Computed values

CsPaH2Cl8 [P-1] was studied in r2SCAN+rVV10, where its energy spacing of the two uppermost valence bands equals 0.00 eV.
Within r2SCAN+rVV10, SnGe2F6 [C2/c] is found to have an energy spacing of the two uppermost valence bands of 0.32 eV.
Within r2SCAN+rVV10, CaAu2F12 [P-4m2] is found to have an energy spacing of the two uppermost valence bands of 0.00 eV.
CsSnBrF2 [Cm] was studied in r2SCAN+rVV10, where its energy spacing of the two uppermost valence bands equals 0.83 eV.